Calculated properties

Ga2O3 (Ia-3), at 1.5 GPa by DFT (r2SCAN) -> low-frequency dielectric constant 12.1; vs expt.: Ga2O3 (β, monoclinic, C2/m) at ambient pressure: static permittivity = 10
NbMo3 (Immm) by DFT-PBEsol -> density of states N(E) averaged over approximately E_F ± 0.2 eV 0.503 states/eV per atom, avg. Fermi velocity v_F 7.149 10⁵ m/s, G_H 111.4 GPa, E_Hill 291.9 GPa, free-carrier plasma energy averaged over all directions 7.706 eV, orientation-averaged ρλ product 7.402 10⁻¹⁶ Ω m²
SnZnCu2O4 (No. 12) by PET-MAD-S 1.6 (machine-learned potential) -> volume per atom 12.5 Å3/atom
CaSr3SO3 (No. 38) by MS-PBEl (remark: doubtful: the cell and its end members may not have kept one structure) -> ΔE_mix vs. Cmmm Sr3CaO4 and Cmmm Sr3CaS4 117.0 meV per atom
Sn2ZnCuBa2 (No. 187) by rSCAN (remark: doubtful: it includes the strain energy of another functional's geometry) -> formation energy from the elements -0.51 eV/atom
In6P5Sb (No. 21) by GFN1-xTB (tight binding) -> volume per atom 27.6 Å3/atom
L12 Al3Ti (No. 221) by HSEsol -> density of states N(E) averaged over approximately E_F ± 0.2 eV 0.484 states/eV per atom, avg. Fermi velocity v_F 5.910 10⁵ m/s
Sn2ZrHfO8 (No. 71) by DFT (r2SCAN) -> conduction-band effective mass 0.38 mₑ
AlMoSi (No. 153) by hybrid DFT (HSE06) -> density of states N(E) averaged over approximately E_F ± 0.2 eV 0.426 states/eV per atom
ZnCdMg2O4 (No. 121), (001) in-plane biaxial strain of +1.6% by AM05 -> computed E_gap 1.47 eV
MgCdHgS3 (P-4m2) by DFT-PBEsol -> computed E_gap 0.95 eV
MoSeTe (Pm) by HSE06+D3(BJ) -> lowest Γ-point phonon frequency excluding acoustic modes (imaginary reported as negative) 101.3 cm^-1